Formula  Space group  Case  Theory  Remark  Result
beta-Ga2O3  C2/m  Zr on Ga's site, octahedral Ga site, charge +1, no free-carrier scattering, 1e20 defects/cm³, 300 K, relaxation-time approximation  HSE06 (partly with r2SCAN force constants) + T-matrix and Boltzmann transport  the same calculation in r2SCAN missed its lab check on dopants that give free carriers; the defect's scattering is probably a little low  frequency up to which the spectral thermal conductivity integrates to 50% of κ_lat 2.1 THz; Λph at 50% cumulative κph 72 nm
Os₃Sn₇  Im3̄m, #229  at the r2SCAN equilibrium geometry  PBEsol + Boltzmann transport with a constant mean free path  not checked against measurements  transverse orbital magnetoresistance Δρ/ρ at Bλ = 100 T nm (averaged over three axes) 6.0 %; transverse orbital magnetoresistance Δρ/ρ at Bλ = 1000 T nm (averaged over three axes) 130 %; ordinary (orbital) longitudinal magnetoresistance averaged over three axes at a field–mean-free-path product of 100 T nm 4.0 %; ordinary (orbital) longitudinal magnetoresistance averaged over three axes at a field–mean-free-path product of 1000 T nm 50 %